First-principles data

La$_{2}$YFe$_{3}$Si$_{6}$ (C2/m, monoclinic) by r²SCAN (remark: without LO-TO splitting) -> highest-frequency Γ mode without LO–TO splitting 387 cm^-1
TaNi2In (Fm-3m) by PET-OMat-S (machine-learned potential) -> G$_{Hill}$ 54.02 GPa, Hill Young's modulus E$_{H}$ 147.3 GPa, C$_{11}$ 214.3 GPa, C$_{12}$ 161.4 GPa, C$_{44}$ 86.87 GPa, Poisson's ratio (Voigt–Reuss–Hill average) 0.363